Benchmark for CaHg3 (P63/mmc)

Band gap
- measured: 0 eV (hP8 (Ni3Sn type), a metal, no gap)
- calculated, r²SCAN+rVV10: 0.00 eV
- calculated, r2SCAN: 0.00 eV

Formation energy
- measured: -180 kJ/mol, or -0.466 eV/atom (formation enthalpy, 298 K, Knudsen effusion mass spectrometry)
- calculated, r2SCAN: -0.435 eV/atom
- calculated, r²SCAN+rVV10: -0.457 eV/atom